Computed values

Task: estimate the strained cells' levels (r2SCAN, without spin-orbit coupling) result for trigonal CuAu₂TaTe₄ in P3₁.
Answer: conduction-band deformation potential 0.8 eV

Task: estimate the r2SCAN result for GeB5As4 in I-4.
Answer: formation energy per atom 0.02 eV per atom